Calculated properties

crystal; space group; case; theory; remark; result; experiment
CoZn; Pmmn; on the lattice of PdZn; PBEsol; -; "avg. NN distance r_NN 2.464 Å; average of the 12 shortest interatomic distances from the Co site 2.683 Å"; -
tetragonal AgLi2PSe4; I-42m; -; PET-MAD-S 1.6+D3(BJ) (machine-learned potential); without LO-TO splitting; ω_max(Γ) 425 1/cm; -
PuPt3; Pm-3m; -; AM05; -; avg. Fermi velocity v_F 0.938 10⁵ m/s; -
orthorhombic indium(I) selenide (In2Se); Fmm2; -; vdW-DF3-opt1; -; "electronic density of states near the Fermi level (within about 0.2 eV) 0.255 states/eV per atom; avg. Fermi velocity v_F 6.655 10⁵ m/s"; -
rhombohedral B7P2AsSb4; R3m; -; r²SCAN; -; calculated E_gap 0.48 eV; -
Cd4HfSiO8; P2/m; -; r²SCAN; -; V/N 12.0 Å³ per atom; -
CSe2; Cmce; at 3 GPa; r²SCAN; -; hole conductivity effective mass (directional harmonic mean) 0.463 mₑ; -
triclinic C9Cl5N; P-1; -; rVV10; -; formation energy 0.14 eV atom⁻¹; -
monoclinic Co2NiCu; P2_1/m; -; HSE12s; doubtful: the run may have ended in a false, metastable or unconverged electronic or spin state; magnetic moment per atom 1.29 μ_B/atom; -
Hf8NiCo3; P4/mmm; +2.25% biaxial strain in the (001) plane; PBEsol; doubtful: two programs disagree under PBEsol; magnetic moment per atom 0.09 μ_B/atom; -
monoclinic InAlTe2; Cm; uniaxial strain ∥ [100]: +3%, transverse dimensions constant; HSE06; -; "calculated minimum direct energy gap 1.136 eV; strain-induced change in total energy 4.267 meV atom⁻¹; stress along the uniaxial loading direction (positive for tension) 1.359 GPa"; -
Zr3Bi2Sb; Cmcm; -3% uniaxial strain along [010]; SOGGA; -; electronic density of states near the Fermi level (within about 0.4 eV) 0.664 states/eV per atom; -
trigonal LiHf2Cl6; P-31m; -; AM05; -; calculated E_gap 0.00 eV; -
monoclinic Sr6LiMgIn4; C2/m; -; HISS; -; calculated E_gap 0.00 eV; -
trigonal In5AlP4As2; P3m1; -; SevenNet-l3i5 (machine-learned potential); -; "C44 26.59 GPa; Poisson's ratio (Hill) 0.278; empirical Vickers hardness estimate 4.696 GPa; v_L (polycrystal) 4.701 km s⁻¹; transverse wave speed c_T in a polycrystalline solid 2.608 km s⁻¹; θ_D from elastic constants 290.2 K"; -
rhombohedral CuSnBi; R-3m; lattice parameters set to NiSnBi values; r2SCAN+rVV10; -; calculated E_gap 0.00 eV; -
Nb6AlGa; P-4m2; -; PBEsol; -; V/N 16.9 Å³ per atom; -
hexagonal TiFeIr6; P-6m2; -; WC; not the ground state; magnetic moment per atom 0.26 μ_B/atom; -
monoclinic KHgS; C2/m; -; HSE06@PBE; -; calculated E_gap 1.69 eV; -
tetragonal Ga2Se2Te; I4_1md; (001) in-plane biaxial strain of +1.5%; HSE06; -; "calculated minimum direct energy gap 2.642 eV; strain-induced change in total energy 2.188 meV atom⁻¹; avg. in-plane stress (+ = tension) 0.893 GPa"; -
rhombohedral PbHfS3; R-3c; -; sX-LDA; -; calculated minimum direct energy gap 1.700 eV; -
orthorhombic calcium orthostannate (Ca2SnO4); Pbam; (010) in-plane biaxial strain of +1.5%; HSEsol; -; calculated E_gap 4.21 eV; unstrained Ca2SnO4 (Pbam): band gap 5.05 eV
tetragonal Sc5RhPt4; P4/mmm; -; r²SCAN; -; formation energy -1.28 eV atom⁻¹; -
cubic PuRh3; Pm-3m; (111) in-plane biaxial strain of +3.6%; SG4; without LO-TO splitting; ω_max(Γ) 191 1/cm; -
tetragonal V2Sn; I4/mmm; -; vdW-DF-C09; -; V/N 15.6 Å³ per atom; -
tetragonal Ru4LiGaGe2; P4/mmm; -; PBEsol; -; V/N 13.0 Å³ per atom; -
FeAsO4; C2; on the lattice of FePO4; r²SCAN; -; magnetic moment per atom 0.00 μ_B/atom; -
monoclinic Ga2SeS; Cm; -2% strain applied along the [100] axis; HSE06+D3; -; V/N 25.0 Å³ per atom; -
monoclinic ZrTeS4; P2/m; -; PET-OMAD-S+D3(BJ) (machine-learned potential); -; min. optical phonon freq. at Γ (imag. as negative) 62.85 1/cm; -
monoclinic Pb2Cd4Se3Te3; Cm; -; HSE06; -; calculated E_gap 1.37 eV; -
rhombohedral Li2TeI6; R-3; -; rVV10; -; "hole conductivity effective mass (directional harmonic mean) 1.675 mₑ; G_VRH 9.21 GPa; VRH-averaged elastic modulus E 23.48 GPa; C11 35.21 GPa; C12 10.91 GPa"; -
monoclinic Pb3STeSe; C2/m; (100) in-plane biaxial strain of +1.2%; r²SCAN; doubtful; hole conductivity effective mass (directional harmonic mean) 0.151 mₑ; -